Ba2AgSn (Fm-3m) by r2SCAN meta-GGA → C_abs/V of a small sphere in water (400–700 nm) 22 μm²/μm³, C_abs/V of a small sphere in water (700–1350 nm) 6.2 μm²/μm³
Al8Co4Y (#139) by r2SCAN meta-GGA → C_abs/V of a small sphere in water (400–700 nm) 14 μm²/μm³, C_abs/V of a small sphere in water (700–1350 nm) 5.7 μm²/μm³
Al6HfTi (#123) by r2SCAN meta-GGA → C_abs/V of a small sphere in water (400–700 nm) 14 μm²/μm³, C_abs/V of a small sphere in water (700–1350 nm) 6.8 μm²/μm³
AuInPd3Sr (#187) by r2SCAN meta-GGA → C_abs/V of a small sphere in water (400–700 nm) 21 μm²/μm³, C_abs/V of a small sphere in water (700–1350 nm) 5.8 μm²/μm³
LaSnZn (#194) by r2SCAN meta-GGA → C_abs/V of a small sphere in water (400–700 nm) 14 μm²/μm³, C_abs/V of a small sphere in water (700–1350 nm) 3.3 μm²/μm³
C14 YOs2 (P63/mmc) by r2SCAN meta-GGA → C_abs/V of a small sphere in water (400–700 nm) 11 μm²/μm³, C_abs/V of a small sphere in water (700–1350 nm) 3.6 μm²/μm³
AuCa4Pd3 (#123) by r2SCAN meta-GGA → C_abs/V of a small sphere in water (400–700 nm) 37 μm²/μm³, C_abs/V of a small sphere in water (700–1350 nm) 3.7 μm²/μm³
Ru3SiTi2 (#65) by r2SCAN meta-GGA → C_abs/V of a small sphere in water (400–700 nm) 6.0 μm²/μm³, C_abs/V of a small sphere in water (700–1350 nm) 1.7 μm²/μm³
La12Si6Sn (#204) by r2SCAN meta-GGA → C_abs/V of a small sphere in water (400–700 nm) 18 μm²/μm³, C_abs/V of a small sphere in water (700–1350 nm) 4.6 μm²/μm³
Al5HfPd6 (#71) by r2SCAN meta-GGA → C_abs/V of a small sphere in water (400–700 nm) 23 μm²/μm³, C_abs/V of a small sphere in water (700–1350 nm) 6.1 μm²/μm³
HfZrCu (Cmcm) by r2SCAN meta-GGA → C_abs/V of a small sphere in water (400–700 nm) 13 μm²/μm³, C_abs/V of a small sphere in water (700–1350 nm) 4.8 μm²/μm³
InO8Pd6 (#225) by r2SCAN meta-GGA → C_abs/V of a small sphere in water (400–700 nm) 8.2 μm²/μm³, C_abs/V of a small sphere in water (700–1350 nm) 1.1 μm²/μm³
Ge2HfPt7 (#139) by r2SCAN meta-GGA → C_abs/V of a small sphere in water (400–700 nm) 9.6 μm²/μm³, C_abs/V of a small sphere in water (700–1350 nm) 4.7 μm²/μm³
Ni5InAs (P4/mmm) by r2SCAN meta-GGA → C_abs/V of a small sphere in water (400–700 nm) 20 μm²/μm³, C_abs/V of a small sphere in water (700–1350 nm) 3.7 μm²/μm³
Al2Ni4Sc3 (#12) by r2SCAN meta-GGA → C_abs/V of a small sphere in water (400–700 nm) 18 μm²/μm³, C_abs/V of a small sphere in water (700–1350 nm) 6.1 μm²/μm³
CIn2OSc6 (#225) by r2SCAN meta-GGA → C_abs/V of a small sphere in water (400–700 nm) 14 μm²/μm³, C_abs/V of a small sphere in water (700–1350 nm) 3.3 μm²/μm³
Au2Ca2La (#127) by r2SCAN meta-GGA → C_abs/V of a small sphere in water (400–700 nm) 35 μm²/μm³, C_abs/V of a small sphere in water (700–1350 nm) 5.8 μm²/μm³
Ge7Re3 (#63) by r2SCAN meta-GGA → C_abs/V of a small sphere in water (400–700 nm) 4.9 μm²/μm³, C_abs/V of a small sphere in water (700–1350 nm) 1.3 μm²/μm³
V2Ru5As (Pbam) by r2SCAN meta-GGA → C_abs/V of a small sphere in water (400–700 nm) 6.0 μm²/μm³, C_abs/V of a small sphere in water (700–1350 nm) 1.9 μm²/μm³
Al4LaLuNi2 (#38) by r2SCAN meta-GGA → C_abs/V of a small sphere in water (400–700 nm) 16 μm²/μm³, C_abs/V of a small sphere in water (700–1350 nm) 4.9 μm²/μm³
tetragonal RuTa by r2SCAN meta-GGA → C_abs/V of a small sphere in water (400–700 nm) 8.5 μm²/μm³, C_abs/V of a small sphere in water (700–1350 nm) 6.2 μm²/μm³
GaSc (#141) by r2SCAN meta-GGA → C_abs/V of a small sphere in water (400–700 nm) 21 μm²/μm³, C_abs/V of a small sphere in water (700–1350 nm) 5.6 μm²/μm³
BiCZr2 (#166) by r2SCAN meta-GGA → C_abs/V of a small sphere in water (400–700 nm) 17 μm²/μm³, C_abs/V of a small sphere in water (700–1350 nm) 6.1 μm²/μm³
Mg5Ag6Zn (Immm) by r2SCAN meta-GGA → C_abs/V of a small sphere in water (400–700 nm) 13 μm²/μm³, C_abs/V of a small sphere in water (700–1350 nm) 2.6 μm²/μm³